Simulation summary

orthorhombic ZrSnS3Se [No. 31], In-for-Sn substitution (In_Sn), 1 in 4 / r²SCAN (remark: doubtful: it includes the strain energy of another functional's geometry) / substitution energy E_sub: 0.4 eV
monoclinic La6Sb3As2Te [No. 12], neutral La monovacancy (V_La) (next to 3 As and 3 Sb), 36-atom cell, from the pure elements / HSE (remark: doubtful: it includes the strain energy of another functional's geometry) / E_form: 5.3 eV
Fe5Co3B8 [Pm], neutral Fe vacancy (site 3 of 5), 32-atom cell / HSE / near-Fermi-level density of states (DOS, window half-width ≈ 0.4 eV): 0.233 states/eV per atom / spin polarisation in the vicinity of the Fermi level: -15.89 % / net magnetic moment of the simulation cell (spin only): 26.16 μB / largest local spin magnetic moment μ_spin: 2.708 μB
orthorhombic ScTi2Sb [No. 63] / PET-MAD-S 1.6 (machine-learned potential) / G_VRH: 42.79 GPa / Hill-averaged Young's modulus: 109.4 GPa / isotropic Poisson ratio (VRH): 0.279 / polycrystalline P-wave velocity: 5.103 km/s / vt (polycrystal): 2.828 km/s / Debye temperature derived from elastic moduli: 343.4 K
rhombohedral Sc2In2S [No. 166], (11-20) facet, 5.2 Å film / r²SCAN / work function φ: 3.6 eV
monoclinic BaAs3 [No. 14], (010) facet, 11.7 Å film / rev-vdW-DF2 (remark: doubtful: it includes the strain energy of another functional's geometry) / surface formation energy: 0.6 J/m^2
In3Te2 [R-3m], (11-20) surface, 6.5 Å film / HISS (remark: doubtful) / work function φ: 4.3 eV
PbO2, (110) film, about 9 Å thick, with Se for the outermost O / vdW-DF2 / ionisation energy: 6.6 eV